First-principles data

HSE06 gives the (01-12) surface of BaAl2O(BO3)2 in R32 (ending in B over O, from the bulk band edges) an E_vac − E_VBM of 6.6 eV.
r2SCAN with HSE06 band edges gives Na on Sn's site in NaSn2(PO4)3 in R-3c (remark: further charges may be stable) a number of unpaired electrons in the 0 charge state of 3, a number of unpaired electrons in the -2 charge state of 1 and a number of unpaired electrons in the -3 charge state of 0.00.
r2SCAN gives the (101) surface of Ba2LuO4 in I4/mmm (ending in Ba over O) a vacuum work function of 2.5 eV.
r2SCAN predicts that a self-trapped hole in ZnRhF5 in C2/c has a self-trapping energy of 0.76 eV, a level position above the VBM of 1.66 eV, a strain energy of the distorted lattice of 0.90 eV and a hopping barrier of 0.28 eV.
r2SCAN+rVV10 predicts that the (40-1) surface of Cr2TiTe6 in C2/m (ending in Te over Te, Cr, Te and Ti) has a vacuum work function of 5.4 eV.
r2SCAN gives the random-alloy phase of NbxTa1−xC (x = 0.233) in Fm-3m a formation enthalpy of -0.7 eV per atom.
r2SCAN predicts that orthorhombic hafnium copper silicide Hf3Cu4Si4 (121) in Immm (outermost layer Cu, subsurface Si) has a half the trace of the surface stress tensor (tensile positive) of 2.3 N/m.
r2SCAN predicts that monoclinic yttrium silver tin sulfide YAgSn2S4 (100) in P2/m (outermost layer half a plane of AgSn, subsurface 2 S) has an outward relaxation of surface Ag atoms relative to the slab center of -0.94 Å and an outward relaxation of surface Sn atoms relative to the slab center of -0.24 Å.
r2SCAN with HSE06 band edges predicts that the point defect H_i in geikielite (MgTiO3) in R-3 (at the allowed chemical potentials that minimize its formation energy) has a formation energy with the Fermi level at midgap of 0.46 eV.
DD-RSH-CAM predicts that the point defect V_O in orthorhombic bismuth scandium oxide BiScO4 in Cmmm (4g (0.31, 0, 0)) (remark: further charges may be stable) has a (2+/+) charge transition level above the VBM of 1.87 eV, a (2+/+) charge transition level below the CBM of 0.78 eV, a (+/0) charge transition level above the VBM of 1.99 eV and a (+/0) charge transition level below the CBM of 0.67 eV.
r2SCAN+rVV10 with HSE06 band edges gives S on O's site in PdSe2O5 in C2/c (site 8f at 0.13 0.23 0.13, in equilibrium with the phases into which the crystal would decompose) a defect formation energy at the valence band maximum (q = 0) of 3.35 eV.
r2SCAN predicts that the point defect V_Ba^{0} in orthorhombic BaAg intermetallic in Pnma (at the Ba-rich extreme) has a formation enthalpy of 1.7 eV.
r2SCAN predicts that the P_C–Si_C pair in 4H-SiC has a (2+/+) charge transition level above the VBM of -0.19 eV.
r2SCAN gives the (10-11) surface of CeB2C in R-3m (ending in Ce over 2 B) a vacuum work function of 2.3 eV.
HSE06 predicts that the point defect V_F in elpasolite Cs2NaScF6 has a (+/0) charge transition level above the VBM of 6.94 eV, a (+/0) charge transition level below the CBM of 2.50 eV, a (0/-) charge transition level above the VBM of 8.72 eV and a (0/-) charge transition level below the CBM of 0.72 eV.
HSE06 predicts that rhombohedral manganese chromium oxide Mn3CrO6 (01-12) in R-3 (outermost layer O, subsurface O and Mn, from the bulk band edges) has an E_vac − E_VBM of 6.3 eV.